DFT results

Q: What does DFT-r2SCAN give for Ir$_{17}$Mg$_{36}$Mo [P4/mmm, tetragonal] (spin polarisation off)?
A: The volume is 16.8 Å³/atom.

Task: estimate the DFT-r2SCAN result for TlAg7Cr8Zr8S32 [Fmm2].
Answer: volume 20.9 Å³/atom